{"compound": "K2Rb2CdP2", "space_group": "R3m", "method": "PET-OMat-S (machine-learned potential)", "transverse speed of sound in a polycrystal [km/s]": 1.609, "elastic Debye temperature [K]": 157.5}